First-principles data

With HSE03, we obtain for ruthenium replacing tantalum in trirutile Ta2VO6 (1 in 8) (remark: not the ground state) a total spin moment per cell of 9 Bohr magnetons.
Calculations on NbWAl6 (0 1 0) in C2/m (7.7 Å film) with DFT-r2SCAN yield a surface energy σ of 1.94 J/m2.
Calculations on Pd2Bi2TeSe in P21 with SCAN yield a density of electronic states g(E) within roughly 0.4 eV on either side of the Fermi level of 0.410 states/eV per atom.
Calculations on KEuSiS4 in P21/m with DFT-PBEsol yield a lattice parameter a of 6.583 Å, a unit-cell parameter b of 6.119 Å and a c of 8.759 Å.